Calculated properties

With r2SCAN ΔSCF on r2SCAN+rVV10 geometries, we obtain for a surface O atom (bonded to H and Hf, and to Al of the adsorbate; 0.1 Å above the adsorbate-free surface's top heavy atom) beside the adsorbed product of the step O-AlMe(OiPr)* + H2O → O-Al(OH)(OiPr)* + CH4 (earlier: AlMe2(OiPr) monomer binds at O-H and loses Me as CH4) on hydroxylated monoclinic HfO2(-111), with 2.3 terminal OH and 2.3 bridging OH per nm² (coverage 0.76 per nm²) (remark: its lab check passed, but had no case like this; the product may have lower forms) an O 1s core-level binding energy (CLBE, from the surface's pre-adsorption vacuum level, aligned to one measured peak) of 537.62 eV, a ΔE$_{B}$(O 1s) relative to the substrate line of 2.42 eV, an O 1s XPS shift due to initial-state effects, measured from the substrate's own peak of 0.94 eV and a final-state term of ΔE$_{B}$(O 1s) relative to the substrate peak of 1.48 eV.
Calculations on an O atom (in C4H9O; bonded to C, and to Zr of the surface; accepting an H bond from O) of reacted tBuOH (split into C4H9O (on Zr) and H (on O)) on clean monoclinic ZrO$_{2}$(-111) surface (coverage 0.75 per nm²) with HSE06 ΔSCF on r2SCAN+rVV10 geometries (remark: its lab check passed, but had no case like this; other products may be lower) yield an O 1s core-level binding energy (CLBE, from the surface's pre-adsorption vacuum level, aligned to one measured peak) of 535.64 eV and a ΔE$_{B}$(O 1s) relative to the substrate line of 0.46 eV.
Calculations on an O atom (bonded to C and Hf, and to Ru of the surface; one of 3 alike) of intact adsorbed Hf(OiPr)4 on clean Ru(0001) (coverage 0.63 per nm²) with RPBE ΔSCF on r2SCAN+rVV10 geometries (remark: its lab check passed, but had no case like this) yield an O 1s core-level binding energy relative to E$_{F}$ (calibrated against one experimental peak) of 530.92 eV.
Calculations on a surface O atom (bonded to H and Pt; 0.9 Å above the adsorbate-free surface's top heavy atom) beside the adsorbed product of the step Pt(MeCp)Me3 → C9H15Pt* + H* (Pt(MeCp)Me3 dissociates at a C-H bond of the ring's methyl) on Pt(111) surface with a 1/4 ML (2×2) oxygen overlayer in fcc hollow sites (coverage 0.94 per nm²) with PBEsol ΔSCF on r2SCAN+rVV10 geometries (remark: its lab check passed, but had no case like this; the program warned about the relaxation's electronic state; the product may have lower forms) yield an O 1s core-level binding energy relative to E$_{F}$ (calibrated against one experimental peak) of 529.71 eV.
With PBEsol ΔSCF on r2SCAN+rVV10 geometries, we obtain for a surface O atom (bonded to H and Si, and to Si of the adsorbate; donating an H bond to O; level with the adsorbate-free surface's top heavy atom) beside intact adsorbed SiCl2 on silicon (100) surface (2×1) whose dimers each carry one hydrogen atom and one OH group, with all the groups on the same side of the row (coverage 0.85 per nm²) (remark: its lab check passed, but had no case like this; the surface is metastable, as it has a lower form; at best metastable, as a reacted form is lower) an O 1s core-level binding energy (CLBE, from the surface's pre-adsorption vacuum level, aligned to one measured peak) of 537.64 eV.
Calculations on an O atom (bonded to 1 W at 2.00 Å and 2 Zr at 2.09 to 2.12 Å; 3.4 Å from the defect's centre; 2.1 Å into the orthorhombic Hf0.5Zr0.5O2 from the electrode's outer plane that the polarization points towards) at C on O's site (in the electrode's outer plane that the polarization points towards) in a stack of W(001)/Hf$_{0.5}$Zr$_{0.5}$O$_{2}$ (orthorhombic)/W(001) + 6.0 O/nm² with LAK ΔSCF on r2SCAN geometries (remark: atoms' shifts narrowly missed their lab check; one small model of the interface; the stack has a lower, rebuilt form; atoms move off their sites; the oxide's binding energies are probably too high) yield a Fermi-level-referenced O 1s binding energy (calibrated with one measured line) of 530.70 eV.
Calculations on an O atom (in O4Ru; bonded to Ru, and to Si of the surface) of reacted RuO4 (turned into CH3O4Ru (with CH3 from the slab, on Si)) on α-cristobalite SiO2(101) with 4.9 Si-CH3 per nm² (coverage 0.61 per nm²) with PBEsol ΔSCF on r2SCAN+rVV10 geometries (remark: its lab check passed, but had no case like this; other products may be lower) yield an O 1s core-level binding energy (CLBE, from the surface's pre-adsorption vacuum level, aligned to one measured peak) of 536.59 eV and a ΔE$_{B}$(O 1s) relative to the substrate line of -0.21 eV.
Calculations on a surface O atom (bonded to H and 3 Al; donating an H bond to O; 1.4 Å below the adsorbate-free surface's top heavy atom) beside reacted acetylacetone (enol) (split into C5H7O2 (on Al) and H (on O)) on hydroxylated α-Al2O3(1-102), with 4.1 terminal OH and 4.1 bridging OH per nm² (coverage 0.82 per nm²) with r2SCAN ΔSCF on r2SCAN+rVV10 geometries (remark: other products may be lower) yield an O 1s core-level binding energy (CLBE, from the surface's pre-adsorption vacuum level, aligned to one measured peak) of 537.15 eV, a ΔE$_{B}$(O 1s) relative to the substrate line of 1.33 eV, an O 1s XPS shift due to initial-state effects, measured from the substrate's own peak of 0.90 eV and a final-state term of ΔE$_{B}$(O 1s) relative to the substrate peak of 0.43 eV.